Computed values

RbSr2O6At (No. 148) was studied in DFT (PBEsol), where its bulk modulus B0 equals 51 GPa.
Within DFT (PBEsol), Ti2MoAl (No. 131) is found to have a bulk modulus B0 of 154 GPa.
Y2InAl (Amm2) was studied in PET-OMAD-S (machine-learned potential), where its bulk modulus B0 equals 57 GPa.
NiAuIn (No. 216) was studied in DFT (PBEsol), where its bulk modulus B0 equals 121 GPa.
MgBeSe2 (No. 122) was studied in DFT (PBEsol), where its bulk modulus B0 equals 62 GPa.
Within DFT (PBEsol), Ga3Al3As4Sb2 (Cm) is found to have a bulk modulus B0 of 62 GPa.
Na4Ni5Pd (No. 8) was studied in PET-OMat-S (machine-learned potential), where its bulk modulus B0 equals 51 GPa.
Within SevenNet-l3i5 (machine-learned potential), MnFe2Sn (Fm-3m) (remark: not the ground state) is found to have a bulk modulus B0 of 140 GPa.
Within MACE-MPA-0 (machine-learned potential), ZrSbSe (No. 71) is found to have a bulk modulus B0 of 68 GPa.
ZnNi5V4O16 (No. 12) was studied in DFT (PBEsol), where its bulk modulus B0 equals 144 GPa.
CaThBr6 (No. 12) was studied in HSE06+D3(BJ), where its bulk modulus B0 equals 19 GPa.
HfTiWSn (No. 99) was studied in DFT (PBEsol), where its bulk modulus B0 equals 155 GPa.
OsAsSb (No. 31) was studied in DFT (PBEsol), where its bulk modulus B0 equals 163 GPa.
W2SiP (P4mm) was studied in HSEsol, where its bulk modulus B0 equals 274 GPa.
MgBe3S2Te2 (No. 38) was studied in PET-OMAD-S (machine-learned potential), where its bulk modulus B0 equals 59 GPa.
Nb3Co2Mg3 (P-62m) was studied in DFT (PBEsol), where its bulk modulus B0 equals 130 GPa.
Within PET-OMat-S+D3(BJ) (machine-learned potential), MgHg5Se4Te2 (P31m) is found to have a bulk modulus B0 of 44 GPa.
Within SG4, Y3ScO (No. 221) is found to have a bulk modulus B0 of 70 GPa.
Hg4SeTe3 (Amm2) was studied in Stillinger-Weber (force field), where its bulk modulus B0 equals 44 GPa.
H2As2ZrO6 (No. 147) was studied in rVV10, where its bulk modulus B0 equals 35 GPa.
Y3LuGa3B (No. 8) was studied in MACE-MPA-0 (machine-learned potential), where its bulk modulus B0 equals 61 GPa.
TiMoSi (Fmmm) was studied in DFT (PBEsol), where its bulk modulus B0 equals 202 GPa.
Ag4Si (No. 65) was studied in DFT (PBEsol), where its bulk modulus B0 equals 108 GPa.
ordered SrBr1.5Cl0.5 (No. 115) was studied in PET-OMAD-S (machine-learned potential), where its bulk modulus B0 equals 32 GPa.